| Crystal | Symmetry | Functional | Remark | Elastic stiffness constant C12 [GPa] | Elastic stiffness constant C13 [GPa] | Elastic stiffness constant C33 [GPa] | Elastic stiffness constant C44 [GPa] | Largest local magnetic moment (spin contribution) [μ_B] | Voigt-Reuss-Hill Poisson ratio ν_VRH |
|---|---|---|---|---|---|---|---|---|---|
| Y2CoCu | P4/mmm, No. 123 | r2SCAN | not the ground state | 43.55 | 48.04 | 131.1 | 39.48 | 1.457 | 0.271 |